Calculated properties

Calculations on GeSb2O6 (P-31m) with DFT (PBEsol) yield a computed band gap of 1.42 eV.